trigonal ZnHfN2 (No. 156), at 10 GPa; PBEsol on HSE06 bands + spin-orbit coupling; directionally averaged electron mobility at 300 K 22.21 cm²/Vs; electron mobility perpendicular to the c axis at 300 K 28.48 cm²/Vs; electron mobility (∥ c, 300 K) 9.684 cm²/Vs; μ_h (300 K, directional average) 148.4 cm²/Vs; hole drift mobility μ_p (⊥ c, T = 300 K) 183.3 cm²/Vs; hole drift mobility μ_p (∥ c, T = 300 K) 78.74 cm²/Vs
monoclinic W2Ta3 (No. 12); SevenNet-0 (machine-learned potential); lowest Γ-point phonon frequency excluding acoustic modes (imaginary reported as negative) 60.09 cm⁻¹
tetragonal FeCo2NiN (No. 123); HSE06; magnetization M 1.4 μB/atom
hexagonal RuAl5 (No. 189); PBEsol (remark: without LO-TO splitting); highest phonon wavenumber at q = 0 (without LO–TO splitting) 397 cm⁻¹
monoclinic InAl3N2As2 (No. 8); HSE06; atomic volume 17 Å³ per atom
rhombohedral Zr2RuCo3 (No. 166); vdW-DF (remark: doubtful: it includes the strain energy of another functional's geometry); formation energy -0.3 eV atom⁻¹
orthorhombic Nb2Mo (No. 63); r2SCAN; atomic volume 17 Å³ per atom
rhombohedral NaScSeTe (No. 160); WC; atomic volume 25 Å³ per atom
tetragonal Zn3Al (No. 139); HISS (remark: without LO-TO splitting); highest phonon wavenumber at q = 0 (without LO–TO splitting) 232 cm⁻¹
tetragonal Tl2SeI4 (No. 139); optB88-vdW; Debye characteristic temperature from elastic data 105.0 K
delafossite ScCuO2 (R-3m), +0.5% biaxial strain in the (11-20) plane; r2SCAN; strain energy 0.678 meV per atom; mean in-plane stress σ_∥ (positive = tensile) 1.702 GPa
monoclinic TaVSi4 (No. 8); rMS-RPBEl; electronic DOS in a window of about ±0.2 eV centered on the Fermi energy 0.559 states/eV per atom
monoclinic SrCaAl2Si2O8F2 (No. 5); PBEsol+D3; harmonic mean of the directional hole effective masses 2.788 mₑ
orthorhombic SnPb2SSeTe (No. 38); r2SCAN (remark: doubtful: the cell and its end members may not have kept one structure); ΔE_mix vs. I4mm Pb3SSeTe and I4mm Sn3SSeTe -2.263 meV per atom
orthorhombic TaTiMo2 (No. 65); HSE06; atomic volume 16 Å³ per atom
trigonal Ba2CdH6 (No. 164); TM; formation energy -0.4 eV atom⁻¹